Crystal & Symmetry & Functional & Result \\
\hline
ErCoC$_{6}$N$_{6}$ & P6$_{3}$/mmc & r2SCAN & electric field gradient V$_{zz}$ at Co -0.184 ×10²¹ V/m²; η$_{Q}$(Co) 0.00; Co quadrupolar coupling constant C$_{Q}$ (absolute value) 1.87 MHz; highest NQR transition frequency for Co 0.400 MHz; electric field gradient V$_{zz}$ at C -5.65 ×10²¹ V/m²; η$_{Q}$(C) 0.06 \\
Ga$_{5}$Ru$_{3}$La$_{2}$ & Ibam & r2SCAN & electric field gradient V$_{zz}$ at La 8.26 ×10²¹ V/m²; η$_{Q}$(La) 0.24; La quadrupolar coupling constant C$_{Q}$ (absolute value) 41.1 MHz; highest NQR transition frequency for La 8.76 MHz \\
MgV5O10 & P1 & r²SCAN+U & electric field gradient V$_{zz}$ at Mg 2.11 ×10²¹ V/m²; η$_{Q}$(Mg) 0.79; Mg quadrupolar coupling constant C$_{Q}$ (absolute value) 10.2 MHz; highest NQR transition frequency for Mg 2.78 MHz \\
AuPt$_{2}$B & R$\bar{3}$m & r2SCAN & electric field gradient V$_{zz}$ at B 0.57 ×10²¹ V/m²; η$_{Q}$(B) 0.00; B quadrupolar coupling constant C$_{Q}$ (absolute value) 0.562 MHz; highest NQR transition frequency for B 0.281 MHz \\
SiSeS & C2/m & r²SCAN+rVV10 & electric field gradient V$_{zz}$ at Si 0.32 ×10²¹ V/m²; η$_{Q}$(Si) 0.92; electric field gradient V$_{zz}$ at Se -32.1 ×10²¹ V/m²; η$_{Q}$(Se) 0.46; electric field gradient V$_{zz}$ at S -12.6 ×10²¹ V/m²; η$_{Q}$(S) 0.64 \\
Co$_{3}$Y$_{2}$Si & R$\bar{3}$m & r2SCAN & electric field gradient V$_{zz}$ at Si 0.63 ×10²¹ V/m²; η$_{Q}$(Si) 0.00 \\
BaLiKF$_{4}$ & Cmcm & r2SCAN & electric field gradient V$_{zz}$ at K 0.58 ×10²¹ V/m²; η$_{Q}$(K) 0.96; K quadrupolar coupling constant C$_{Q}$ (absolute value) 0.844 MHz; highest NQR transition frequency for K 0.482 MHz; electric field gradient V$_{zz}$ at Li 0.151 ×10²¹ V/m²; η$_{Q}$(Li) 0.13 \\
BiMoS & C2/m & r²SCAN+rVV10 & electric field gradient V$_{zz}$ at Bi -68.3 ×10²¹ V/m²; η$_{Q}$(Bi) 0.55; Bi quadrupolar coupling constant C$_{Q}$ (absolute value) 697 MHz; highest NQR transition frequency for Bi 113 MHz; electric field gradient V$_{zz}$ at Mo -3.89 ×10²¹ V/m²; η$_{Q}$(Mo) 0.22 \\
Na$_{6}$OCl$_{4}$ & R$\bar{3}$c & r2SCAN & electric field gradient V$_{zz}$ at Na -2.06 ×10²¹ V/m²; η$_{Q}$(Na) 0.39; Na quadrupolar coupling constant C$_{Q}$ (absolute value) 5.18 MHz; highest NQR transition frequency for Na 2.66 MHz; electric field gradient V$_{zz}$ at O -1.77 ×10²¹ V/m²; η$_{Q}$(O) 0.00 \\
AgAsOF$_{4}$ & P2$_{1}$/c & r2SCAN & electric field gradient V$_{zz}$ at Ag -4.30 ×10²¹ V/m²; η$_{Q}$(Ag) 0.76; electric field gradient V$_{zz}$ at As 5.99 ×10²¹ V/m²; η$_{Q}$(As) 0.47; As quadrupolar coupling constant C$_{Q}$ (absolute value) 45.0 MHz; highest NQR transition frequency for As 23.3 MHz \\
CaY2Pd & Cmcm & r2SCAN & electric field gradient V$_{zz}$ at Pd 7.97 ×10²¹ V/m²; η$_{Q}$(Pd) 0.19; Pd quadrupolar coupling constant C$_{Q}$ (absolute value) 127 MHz; highest NQR transition frequency for Pd 37.9 MHz \\
NH$_{4}$AmHP$_{3}$O$_{10}$ & P$\bar{1}$ & r²SCAN+rVV10 & electric field gradient V$_{zz}$ at N -1.05 ×10²¹ V/m²; η$_{Q}$(N) 0.39; N quadrupolar coupling constant C$_{Q}$ (absolute value) 0.521 MHz; highest NQR transition frequency for N 0.442 MHz \\